DFT results

r²SCAN+rVV10 run on HfTe5 (hafnium pentatelluride) (Cmcm), for T = 300 K finished: cutoff frequency for 50% of the phonon heat transport = 34 cm^-1, cutoff frequency for 90% of the phonon heat transport = 96 cm^-1